{"compound": "olivine-type Lu₂ZnS₄", "method": "DFT-r2SCAN", "shear modulus [GPa]": 35, "Young's modulus [GPa]": 90}